DFT results

compound & space group & case & functional & remark & formation energy [eV] \\
\hline
Ag5CuSn2 & Fmm2 & neutral Ag vacancy (site 2 of 5), 32-atom cell, from the pure elements & MACE-MPA-0 (machine-learned potential) & - & 0.41 \\
La₆YAl & P4/mmm, #123 & neutral La vacancy (V_La) (next to 8 La and 4 Y), 32-atom cell, μi = μi(pure element) & WC & doubtful: it includes the strain energy of another functional's geometry & 2.07 \\